Sc2S3 (P21/m) by r2SCAN+rVV10 -> calculated density 2.92 g cm⁻³, cohesive energy Ec 5.70 eV atom⁻¹; vs measured: Sc2S3 (Fddd): density 2.91 g/cm³, cohesive energy 5.71 eV per atom (heats of formation)
Pb4LaTe5 (No. 139) by r2SCAN -> modulus of rigidity 10 GPa, modulus of elasticity in tension 28 GPa
Pt4CuBe2 (No. 139) by r2SCAN -> calculated density 16.33 g cm⁻³, E_hull (compound itself excluded from the hull) 5 meV per atom, cohesive energy Ec 5.43 eV atom⁻¹, Fermi-level density of states 0.33 per eV per atom
Nb4MoGe5Sb5 (P4/nmm) by r2SCAN -> maximum local magnetic moment 0.48 μB, magnetic polarization J 0.00 T, absolute value of the spin polarization at EF 0.00 %, lowest energy among non-FM spin configurations, referenced to FM -6 meV per magnetic atom
Cs2PdTl2 (No. 139) by optB86b-vdW -> formation energy from the elements -0.1 eV atom⁻¹
Lu2PtGe6 (No. 64), H interstitial (H_i) by r2SCAN -> E_bind (single H interstitial) -0.47 eV, relaxation volume Ω_rel of an interstitial hydrogen atom 3.7 Å^3, change in total magnetic moment of the cell on adding one H atom 0.00 μB
Pt5Cu (I4/mmm), (118) surface by PBEsol -> surface formation energy 2.0 J/m2
MoGa6Al7Sb7As7 (No. 146) by r2SCAN+rVV10 -> volume per atom 26 Å³/atom
Rb4Bi2Si2O7(CO3)2 (No. 5) by r2SCAN+rVV10 -> volume per atom 15 Å³/atom
V7Mn6Fe2 (P2/m), (010) surface by r2SCAN -> surface formation energy 2.3 J/m2
ordered Hf0.5Ti0.5O2(001) slab (No. 15) by r2SCAN -> molecular adsorption energy of H2O with the functional used -0.81 eV
Al4V7O16 (No. 166) by r2SCAN -> bulk modulus 193 GPa
stannic oxide (No. 61) by r2SCAN -> formation energy from the elements -1.8 eV atom⁻¹; vs measured: SnO2 (tetragonal, P42/mnm): formation enthalpy -581 kJ/mol (293 K)
ZnSiAs2 (C222) by r2SCAN -> formation energy from the elements -0.3 eV atom⁻¹; vs measured: ZnSiAs2 (I-42d): formation enthalpy -92.9 kJ/mol
CsSrDySe3 (No. 14) by r2SCAN -> volume per atom 32 Å³/atom
CsYCu2OI4 (Pmma) by PBEsol -> theoretical band gap Eg 1.8 eV